With r²SCAN, we obtain for Ho₈Th (I4/mmm) a V/N of 31.4 A^3/atom. With r2SCAN+rVV10, we obtain for In₂₂O₃₂SnZn (R3m) (remark: only rough, in a semimetal) a ratio of the two largest principal plasma energies (smaller/larger) of 1. With r²SCAN, we obtain for Pr2Fe2O3S2 (I4/mmm) a modulus of rigidity (G) of 49 GPa and a Young's modulus of 126 GPa. With HSE, we obtain for Sb₂Se₂Te (R3m) a theoretical band gap of 0.65 eV.